First-principles data

Zn2Pt2IrNiTa2 (C222) / SevenNet-l3i5 (machine-learned potential) / incompressibility: 210 GPa
ordered Zr0.5Ti0.5S2Br2 (C2) / rVV10 / incompressibility: 24 GPa
Sc6InGaN8 (R3m) / PET-OMat-S+D3(BJ) (machine-learned potential) / incompressibility: 200 GPa
Ni2RhSc3 (P4/mmm) / PBEsol / incompressibility: 129 GPa
CuIrW (P4/nmm) / PBEsol / incompressibility: 265 GPa
MnV3Ti2 (R-3m) / PBEsol / incompressibility: 181 GPa
Li2CsSb (Amm2) / PBEsol / incompressibility: 17 GPa
Al2Ga2P2BiSb (Pmm2) / LDA / incompressibility: 66 GPa